Simulation summary

1. P4Rh6Zn (P-6m2): r2SCAN Drude plasma energy ħΩ_p 2.91 eV, RMS Fermi velocity 3.35 ×10⁵ m/s, ρ0 × λ 21.9 ×10⁻¹⁶ Ω m², lowest Drude plasma frequency 2.60 eV, ωp,max 3.44 eV, ρλ product along the best axis 16.3 ×10⁻¹⁶ Ω m²
2. CuPd2Sr2 (Immm): r2SCAN Drude plasma energy ħΩ_p 4.21 eV, RMS Fermi velocity 7.08 ×10⁵ m/s, ρ0 × λ 19.9 ×10⁻¹⁶ Ω m², lowest Drude plasma frequency 3.59 eV, ωp,max 4.53 eV, ρλ product along the best axis 16.9 ×10⁻¹⁶ Ω m²
3. La2MoN5Ta (P21): r2SCAN Drude plasma energy ħΩ_p 0.78 eV, RMS Fermi velocity 1.66 ×10⁵ m/s, ρ0 × λ 142 ×10⁻¹⁶ Ω m², lowest Drude plasma frequency 0.53 eV, ωp,max 1.04 eV, ρλ product along the best axis 82.1 ×10⁻¹⁶ Ω m²
4. HfZrAu (P4/mmm): r2SCAN Drude plasma energy ħΩ_p 3.57 eV, RMS Fermi velocity 5.24 ×10⁵ m/s, ρ0 × λ 21.8 ×10⁻¹⁶ Ω m², lowest Drude plasma frequency 3.15 eV, ωp,max 3.77 eV, ρλ product along the best axis 19.6 ×10⁻¹⁶ Ω m²
5. Rh4PtB2 (Ima2): r2SCAN Drude plasma energy ħΩ_p 3.49 eV, RMS Fermi velocity 2.38 ×10⁵ m/s, ρ0 × λ 10.9 ×10⁻¹⁶ Ω m², lowest Drude plasma frequency 2.91 eV, ωp,max 4.09 eV, ρλ product along the best axis 8.66 ×10⁻¹⁶ Ω m²
6. Ca2Rh3Si (P63/mmc): r2SCAN Drude plasma energy ħΩ_p 3.91 eV, RMS Fermi velocity 3.81 ×10⁵ m/s, ρ0 × λ 13.4 ×10⁻¹⁶ Ω m², lowest Drude plasma frequency 3.08 eV, ωp,max 5.17 eV, ρλ product along the best axis 8.18 ×10⁻¹⁶ Ω m²
7. AlCuY (Pnma): r2SCAN Drude plasma energy ħΩ_p 3.34 eV, RMS Fermi velocity 3.58 ×10⁵ m/s, ρ0 × λ 17.0 ×10⁻¹⁶ Ω m², lowest Drude plasma frequency 2.79 eV, ωp,max 4.18 eV, ρλ product along the best axis 10.9 ×10⁻¹⁶ Ω m²
8. BaPd2Si (Cmcm): r2SCAN Drude plasma energy ħΩ_p 3.96 eV, RMS Fermi velocity 5.82 ×10⁵ m/s, ρ0 × λ 20.5 ×10⁻¹⁶ Ω m², lowest Drude plasma frequency 1.29 eV, ωp,max 4.85 eV, ρλ product along the best axis 13.6 ×10⁻¹⁶ Ω m²
9. Al2NiPt (P4/mmm): r2SCAN Drude plasma energy ħΩ_p 6.95 eV, RMS Fermi velocity 7.83 ×10⁵ m/s, ρ0 × λ 8.51 ×10⁻¹⁶ Ω m², lowest Drude plasma frequency 6.62 eV, ωp,max 7.57 eV, ρλ product along the best axis 8.44 ×10⁻¹⁶ Ω m²
10. Gd2YMg3RhIr2 (Amm2): r2SCAN Drude plasma energy ħΩ_p 2.70 eV, RMS Fermi velocity 3.74 ×10⁵ m/s, ρ0 × λ 28.3 ×10⁻¹⁶ Ω m², lowest Drude plasma frequency 2.39 eV, ωp,max 3.13 eV, ρλ product along the best axis 21.8 ×10⁻¹⁶ Ω m²
11. Al8Cr4La (I4/mmm): r2SCAN Drude plasma energy ħΩ_p 2.02 eV, RMS Fermi velocity 3.26 ×10⁵ m/s, ρ0 × λ 40.6 ×10⁻¹⁶ Ω m², lowest Drude plasma frequency 1.63 eV, ωp,max 2.19 eV, ρλ product along the best axis 34.2 ×10⁻¹⁶ Ω m²
12. MnPtZn4 (P21/m): r2SCAN Drude plasma energy ħΩ_p 3.80 eV, RMS Fermi velocity 5.28 ×10⁵ m/s, ρ0 × λ 19.9 ×10⁻¹⁶ Ω m², lowest Drude plasma frequency 2.50 eV, ωp,max 4.84 eV, ρλ product along the best axis 13.3 ×10⁻¹⁶ Ω m²
13. LaMg2PtSi (I4mm): r2SCAN Drude plasma energy ħΩ_p 4.44 eV, RMS Fermi velocity 6.74 ×10⁵ m/s, ρ0 × λ 17.1 ×10⁻¹⁶ Ω m², lowest Drude plasma frequency 4.15 eV, ωp,max 4.97 eV, ρλ product along the best axis 15.9 ×10⁻¹⁶ Ω m²
14. AlGa2Hf3NiRh2 (Amm2): r2SCAN Drude plasma energy ħΩ_p 3.02 eV, RMS Fermi velocity 3.13 ×10⁵ m/s, ρ0 × λ 20.9 ×10⁻¹⁶ Ω m², lowest Drude plasma frequency 1.67 eV, ωp,max 4.63 eV, ρλ product along the best axis 10.4 ×10⁻¹⁶ Ω m²
15. As3In4Te (I-42m): r²SCAN+rVV10 Drude plasma energy ħΩ_p 3.53 eV, RMS Fermi velocity 7.01 ×10⁵ m/s, ρ0 × λ 28.8 ×10⁻¹⁶ Ω m², lowest Drude plasma frequency 3.25 eV, ωp,max 3.67 eV, ρλ product along the best axis 27.7 ×10⁻¹⁶ Ω m²
16. Cr4Se8Sn (F-43m): r2SCAN Drude plasma energy ħΩ_p 0.77 eV, RMS Fermi velocity 1.88 ×10⁵ m/s, ρ0 × λ 352 ×10⁻¹⁶ Ω m², degree of spin polarization of the current -93 %
17. B2IrLa2N2Ru (P-4m2): r2SCAN Drude plasma energy ħΩ_p 4.06 eV, RMS Fermi velocity 5.32 ×10⁵ m/s, ρ0 × λ 16.7 ×10⁻¹⁶ Ω m², lowest Drude plasma frequency 2.05 eV, ωp,max 4.76 eV, ρλ product along the best axis 12.2 ×10⁻¹⁶ Ω m²
18. LaIrCuIn5 (Imm2): r2SCAN Drude plasma energy ħΩ_p 4.15 eV, RMS Fermi velocity 6.24 ×10⁵ m/s, ρ0 × λ 19.1 ×10⁻¹⁶ Ω m², lowest Drude plasma frequency 3.53 eV, ωp,max 4.52 eV, ρλ product along the best axis 15.9 ×10⁻¹⁶ Ω m²
19. Ba2Pt5B4 (C2/m): r2SCAN Drude plasma energy ħΩ_p 3.13 eV, RMS Fermi velocity 5.36 ×10⁵ m/s, ρ0 × λ 28.8 ×10⁻¹⁶ Ω m², lowest Drude plasma frequency 2.06 eV, ωp,max 3.63 eV, ρλ product along the best axis 21.3 ×10⁻¹⁶ Ω m²
20. C2InNb4Zn (P-6m2): r2SCAN Drude plasma energy ħΩ_p 3.34 eV, RMS Fermi velocity 4.02 ×10⁵ m/s, ρ0 × λ 19.0 ×10⁻¹⁶ Ω m², lowest Drude plasma frequency 2.79 eV, ωp,max 3.59 eV, ρλ product along the best axis 16.4 ×10⁻¹⁶ Ω m²
21. AlHf4N3 (P63/mmc): r2SCAN Drude plasma energy ħΩ_p 3.03 eV, RMS Fermi velocity 4.62 ×10⁵ m/s, ρ0 × λ 25.8 ×10⁻¹⁶ Ω m², lowest Drude plasma frequency 2.90 eV, ωp,max 3.27 eV, ρλ product along the best axis 23.3 ×10⁻¹⁶ Ω m²
22. CuHf6Zn5 (Immm): r2SCAN Drude plasma energy ħΩ_p 3.07 eV, RMS Fermi velocity 3.40 ×10⁵ m/s, ρ0 × λ 19.1 ×10⁻¹⁶ Ω m², lowest Drude plasma frequency 2.87 eV, ωp,max 3.24 eV, ρλ product along the best axis 17.7 ×10⁻¹⁶ Ω m²
23. Fe8Sn (I4/mmm): r2SCAN Drude plasma energy ħΩ_p 5.25 eV, RMS Fermi velocity 4.42 ×10⁵ m/s, ρ0 × λ 10.8 ×10⁻¹⁶ Ω m², lowest Drude plasma frequency 5.13 eV, ωp,max 5.50 eV, ρλ product along the best axis 9.32 ×10⁻¹⁶ Ω m²
24. Au6GeZn2 (C2/m): r2SCAN Drude plasma energy ħΩ_p 6.36 eV, RMS Fermi velocity 9.88 ×10⁵ m/s, ρ0 × λ 12.6 ×10⁻¹⁶ Ω m², lowest Drude plasma frequency 5.90 eV, ωp,max 6.77 eV, ρλ product along the best axis 11.9 ×10⁻¹⁶ Ω m²